Calculated properties

TaTi₃Hf₂N₆ [Cm] by DFT (PBEsol) => density of states within about 0.4 eV of the Fermi energy 0.373 states/eV per atom
SnRe₃S₆Se₂ [Pm] by optB88-vdW => density of states within about 0.4 eV of the Fermi energy 0.342 states/eV per atom